First-principles data

| crystal | system | method | remark | result |
|---|---|---|---|---|
| Al(CH3)3F adsorbed on Mo(111) | - | RPBE//rev-vdW-DF2 | the same calculation in rev-vdW-DF2 missed its lab check; some starts fell apart, so it may be short-lived | formation energy (reference phases: Al(s), CH₄(g), HF(g), H₂(g)) -0.08 eV |
| AlClI₃ surface species on an Al₃Ti(110) slab with aluminum termination | - | rev-vdW-DF2 | this method missed its lab check; a bond is so stretched that an adsorbate may be little more than its pieces | formation energy (reference phases: Al(s), HCl(g), HI(g), H₂(g)) -5.97 eV |
| CH₃N(C)CH₂CNCH₃ adsorbate on Co(0001) | - | r²SCAN+rVV10//rev-vdW-DF2 | the same calculation in rev-vdW-DF2 missed its lab check | ΔEf (vs. CH₄(g), NH₃(g), H₂(g)) 5.83 eV |
| SiH3SiHSiH3 adsorbed on Ru/Si-terminated CsCl-type RuSi(110) precovered with 1.2 dmbd per nm² | 1.7 nm² cell, dmbd: 2,3-dimethylbutadiene | optB88-vdW//rev-vdW-DF2 | the same calculation in rev-vdW-DF2 missed its lab check on clean surfaces; a bond is so stretched that an adsorbate may be little more than its pieces; an adsorbed state may be short-lived | formation energy w.r.t. SiH₄(g) + H₂(g) -2.13 eV |
| nitrogen incorporated in place of oxygen in a low-density amorphous InGaZnO₄ network (mass density 5.24 g/cm³) | O site, d(O–Ga) = 1.81, 1.86 Å and d(O–Zn) = 2.00 Å in the pristine structure, EF = E_CBM, chemical potentials from ½N₂ and ½O₂ | HISS | a learned potential made the glass; not checked against measurements, and a related check on crystals missed; a single hole may be bound too weakly; one site in one model | charged-state formation energy (q = 0) 4.63 eV |
| Mo(NH2)(HI)I2 adsorbed on Mo/N-terminated β-Mo2N(001) | - | optB88-vdW//rev-vdW-DF2 | the same calculation in rev-vdW-DF2 missed its lab check; close to its periodic image, so may depend on the cell's size; some starts fell apart, so it may be short-lived | formation energy (reference phases: Mo(s), HI(g), NH₃(g), H₂(g)) -5.25 eV |
| CHCHC adsorbate on Ni(111) | - | rev-vdW-DF2 | this method missed its lab check | formation energy w.r.t. CH₄(g) + H₂(g) 3.59 eV |
| an interstitial N2 molecule in amorphous In-Ga-Zn oxide (In:Ga:Zn = 4:1:1) | mean over sites beside voids, Fermi level at the conduction band minimum, against N2 gas | DD-PBE0 | a learned potential made the glass; not checked against measurements; without dispersion | charged-state formation energy (q = 0) 1.32 eV |
| F interstitial in amorphous In-Ga-Zn-O (In:Ga:Zn = 2:1:3) | fluoride site in the -1 state, F–cation distances 2.13 Å (Zn), 2.36 Å (In), 2.45 Å (In), EF at the CB edge, vs. ½F₂ | r²SCAN | a learned potential made the glass; not checked against measurements; one site in one model | charged-state formation energy (q = -1) -2.69 eV |
| F interstitial in amorphous In-Ga-Zn-O (In:Ga:Zn = 2:3:1) | site occupied as fluoride at defect charge -1, F bound 1.88 Å from Ga and 1.97 Å from Zn, electron chemical potential at the CBM, ½F₂ reference state | HSE06 (relaxed in HSE06) | a learned potential made the glass; not checked against measurements; one site in one model; includes a lasting rearrangement of the glass | charged-state formation energy (q = -1) -2.53 eV |
| N_O in amorphous In-Zn oxide (In:Zn = 1:2) | fourfold oxygen site, Zn–O bonds of 1.88, 1.92, 1.94 and 2.12 Å before substitution, εF at the CBM, ½N₂ and ½O₂ as references | HISS | a learned potential made the glass; not checked against measurements, and a related check on crystals missed; a single hole may be bound too weakly; one site in one model | charged-state formation energy (q = 0) 4.72 eV |
| H2O impurity (one molecule, intact or as two OH) in amorphous 3:1:2 In-Ga-Zn oxide | at a site beside a void where it rests at charge 0 as two hydroxyls, with O bonded to Zn at 1.90 Å, Zn at 1.96 Å, and O bonded to Zn at 1.93 Å, Zn at 2.04 Å, Zn at 2.13 Å, Fermi level at the conduction band minimum, against water vapour | HSE06 (relaxed in HSE06) | a learned potential made the glass; not checked against measurements, and a related check on crystals missed; without dispersion; one site in one model; includes a lasting rearrangement of the glass | charged-state formation energy (q = 0) -1.66 eV |